rutile TiO2 in P42/mnm, Pd on Ti's site, charge +1, spin 1/2, about C1 symmetry, nucleus: O with 2 Ti at 1.93 to 1.97 Å and 1 Pd at 1.96 Å, 3.89 Å from the atom with the most spin | PBEsol on HSE06 geometries (remark: a lower, rearranged state exists) | ¹⁷O isotropic hyperfine coupling constant: -0.65 MHz | electron–nuclear dipolar coupling constant T for ¹⁷O (A∥ = A_iso + 2T): -11.5 MHz | ¹⁷O quadrupolar coupling constant CQ: -5.17 MHz | integrated spin magnetization in the atom's Voronoi volume: 0.063 electrons